Computed values

La4RuPt3 (space group Pmm2) / r²SCAN / crystal density: 10.43 g/cm3 / energy relative to the most stable decomposition products: 21 meV/atom / cohesive energy per atom: 5.88 eV/atom / electronic DOS g(EF): 0.55 per eV per atom
BiMn3O6 (space group P-1) / r²SCAN / volume per atom: 11.6 Å3/atom
K2NiC25N(PF6)F4 (space group P1) / HSE / computed band gap: 0.31 eV
MgInZrN3 (space group P63mc) / r²SCAN / volume per atom: 12.7 Å3/atom